DFT results

PBEsol run on ZnPbF6 in R-3 finished: lowest optical phonon frequency at Γ (imaginary shown as negative) = 108.0 1/cm, average high-frequency dielectric constant = 2.961, directionally averaged long-wavelength refractive index = 1.721
r2SCAN run on trigonal YScAlN3 in No. 156, +0.8% uniaxial strain parallel to [1-100] finished: average lateral strain = -0.212 %
BEEF-vdW run on Ti2MnTl in P4/mmm finished: V/N = 17 Å³ per atom
PBEsol run on chalcopyrite-type CuPN2, -3.6% strain along [001], no Poisson relaxation finished: static relative permittivity = 11
PET-OMat-S (machine-learned potential) run on orthorhombic Yb2Ag3RuSi4 in No. 21 finished: shear sound speed (polycrystalline) = 2.599 km/s, ΘD (elastic) = 332.2 K
PET-OMAD-S (machine-learned potential) run on cubic Y3AlN in No. 221 finished: ΔHf = -1.0 eV atom⁻¹
r2SCAN run on cubic KTaO3, -1% uniaxial strain parallel to [111] finished: E_strained − E_unstrained = 1.104 meV/atom, uniaxial stress σ (positive in tension) = -2.781 GPa
HSE06 run on Y3Au2In in P4/mmm, -1% biaxial strain in the (100) plane (remark: without LO-TO splitting) finished: highest phonon wavenumber at q = 0 (without LO–TO splitting) = 173 1/cm
PBEsol run on tetragonal ordered Cs0.5K0.5CaAs in No. 99 finished: ΔHf = -0.9 eV atom⁻¹
RS-DDH run on rhombohedral Mg2NBr in No. 160 finished: calculated min. direct gap = 3.276 eV
r2SCAN run on monoclinic Li2ThSnSe4 in No. 10 finished: calculated electronic band gap = 1.1 eV
r2SCAN run on Nb2PtAu in P4/mmm, on the lattice of Nb2PtNi finished: mean nearest-neighbour (NN) spacing = 2.752 angstrom, average distance from the Au site to its 12 nearest neighbors = 2.779 angstrom
HLE16 run on cubic RbLuRuH6 in No. 216 finished: average high-frequency dielectric constant = 4.694, directionally averaged long-wavelength refractive index = 2.167, birefringence (ne − no) = 0.000
PBEsol run on tetragonal Li5CuO2Te in No. 123 finished: ΔHf = -1.3 eV atom⁻¹
PBEsol run on Li2AcBSe2S2 in Fmm2 finished: mh* (harmonic average over directions) = 0.673 m0, G_Hill = 30.87 GPa, VRH Young's modulus = 79.03 GPa, largest normal-mode wavenumber at the simulation cell's Brillouin-zone center = 647.7 1/cm, mixing energy relative to Li2AcBS4 and Li2AcBSe4 in the I-42m structure = 0.430 meV/atom, Voigt-Reuss-Hill Poisson ratio ν_VRH = 0.280
HSE06 run on wurtzite MgTe, +1.5% shear deformation between [11-20] and [0001] finished: calculated min. direct gap = 3.273 eV [expt.: unstrained MgTe (β, wurtzite, P63mc): band gap 3.49 eV (direct)]